DFT results

compound  symmetry  functional  states at the Fermi level [per eV per atom]
Ba₂Au₂Bi  Immm  r²SCAN+rVV10  0.35
Co₂RuTa₄Se₁₂  C2/m  r²SCAN+rVV10  0.22
MgIn₁₂Bi₆  R3̄m  r²SCAN+rVV10  0.53
Pd₆PtAg₂  C2/m  r2SCAN  1.10
La₈CoRh₂  C2/m  r2SCAN  0.92
Sr₁₂Au₆N  R3̄  r2SCAN  0.52
Sc₄Ni₃Al₁₆  P4/mmm  r2SCAN  0.23
BaCuSnAs₂  C2/m  r²SCAN+rVV10  0.43
Ti3Cu4Si6  I4/mmm  r2SCAN  0.27
ScMnFeB₂  I4̄m2  r2SCAN  0.39
TaV₂Ru  F4̄3m  r2SCAN  0.55
Ti₂Pd₃Ag  P4/mmm  r2SCAN  0.87
Bi₂CuMnS₅  Cmc2₁  r2SCAN  0.25
Mg3Ga3Al  C2/m  r2SCAN  0.27
Ba3BiO  Pm-3m  r²SCAN+rVV10  0.53
PtCuGa₄  P4/mmm  r2SCAN  0.33
Ti₆ZnBi  P6̄m2  r2SCAN  0.60
PtZn8Ga2  C2/m  r2SCAN  0.24
Zr₅GaSi₃  P6₃/mcm  r2SCAN  0.60
Np₃Te₄  I4̄3d  r²SCAN+rVV10  0.56
Y2AuS  Cmcm  r2SCAN  0.47
Pd₅Cd  Cmmm  r2SCAN  1.04
Mg2MnNi2  Immm  r2SCAN  0.44
Ba₂Pd₆CuSb  C2/m  r2SCAN  0.34
Sr₂Pt₆SiAs  R3̄m  r2SCAN  0.34
Au₂GaBi₂  C2/m  r2SCAN  0.40
Mg₂Ir₃Si  R3̄m  r2SCAN  0.74
Sc₄Pt₂Au  R3̄m  r2SCAN  0.67
Ti₂Ni₄GaAl  P3̄m1  r2SCAN  0.66
MgNb₃Se₆  P6₃22  r2SCAN  0.37
IrCuZn  C2/m  r2SCAN  0.38
HoRhSn  P6̄2m  r2SCAN  0.54